monoclinic Bi₂Sb₂SeTe₅ (C2/m, monoclinic), nanosheet, 2 layers; HSE06@PBE; electron affinity 4.34 eV
(001)-oriented tetragonal dimanganese arsenide surface (P4/nmm, tetragonal), 12.6 Å film; DFT (PBE); surface energy 1.20 J/m^2